First-principles data

formula & system & theory & remark & Hf 4f7/2 BE (vs. E_vac of the adsorbate-free surface, one-point calibration to experiment) [eV] \\
\hline
F-terminated amorphous HfO2 (6.7 F nm⁻²) & surface Hf atom (bonded to 5 O, and to F of the adsorbate; 4.0 Å below the adsorbate-free surface's top heavy atom) beside reacted XeF2 (split into Xe (with no bond to the surface) and 2 × F (on Hf)), adsorbate coverage of 0.84 per nm² & r2SCAN ΔSCF on r2SCAN+rVV10 geometries & its lab check passed, but had no case like this; one small patch, and a learned potential made the glass; the surface is metastable, as it has a lower form; its calibration, in a metal, may not carry over; other products may be lower; less sure for a transition metal in a compound & 22.30 \\